Computed values

Within HSE06@PBE, Cd2ZnS3 in C2 is found to have a calculated band gap Eg of 2.4 eV.
Within PBE+D3, ordered Hg0.2Zn0.8S0.6Te0.4 in R3m is found to have a calculated band gap Eg of 0.0 eV.